At the HSE06 level, LaAlTeSe [Pm] shows a calculated band gap of 0.7 eV.